{"compound": "wurtzite aluminum nitride", "system": "C replacing N neighboring C replacing N, charge +3, spin 1/2, about Cs symmetry, nucleus: N with 5 Al at 1.87 to 2.19 Å, 4.34 Å from the atom with the most spin", "method": "DD-PBE0 on HSE06 geometries", "¹⁴N isotropic hyperfine coupling constant [MHz]": 3.40, "nitrogen-14 anisotropic hyperfine parameter (A∥ − a)/2 [MHz]": 0.84, "¹⁴N nuclear quadrupole coupling constant [MHz]": 1.09, "N↑ − N↓ in the atom's Voronoi cell [electrons]": 0.016}